{"formula": "Ta2O5", "sg": "No. 59", "case": "(0 1 0) slab, 19.7 Å film", "xc": "LAK", "ionization potential [eV]": 5.92}
{"formula": "NiO", "sg": "No. 225", "case": "(1 1 0) slab, 8.7 Å film", "measured": "NiO (NaCl type, Fm-3m): work function = 5.55 eV", "xc": "DFT-PBEsol", "remark": "not the ground state", "work function [eV]": 4.87}
{"formula": "SnGeSi", "sg": "No. 156", "case": "neutral O at an interstitial site, 24-atom cell, from the pure elements", "xc": "optB88-vdW", "remark": "doubtful: it includes the strain energy of another functional's geometry", "defect formation energy [eV]": -2.23}
{"formula": "In5P2Sb3", "sg": "No. 44", "case": "(1 0 0) slab, 8.9 Å film", "xc": "DFT-r2SCAN", "surface energy [J/m²]": 0.49}
{"formula": "Pt2In3Al", "sg": "No. 65", "case": "(0 1 0) slab, 18.8 Å film", "xc": "DFT-PBEsol", "work function [eV]": 4.55}
{"formula": "MoTaS2Se2", "sg": "No. 187", "case": "substitutional As impurity at the S site, 1 in 8", "xc": "PBE+D3(BJ)", "lattice constant a [Å]": 3.295, "lattice constant c [Å]": 12.28, "mean distance from the doped site to its 3 nearest neighbours [Å]": 2.600, "change in volume per atom [%]": 0.108}
{"formula": "PdTa2N3Br3", "sg": "Cm", "xc": "r2SCAN+rVV10", "theoretical smallest direct gap [eV]": 1.110}
{"formula": "Mg2SSe", "sg": "No. 166", "case": "(11-20) slab, 7.5 Å film", "xc": "DFT-r2SCAN", "remark": "doubtful: it includes the strain energy of another functional's geometry", "surface energy [J/m²]": 0.84}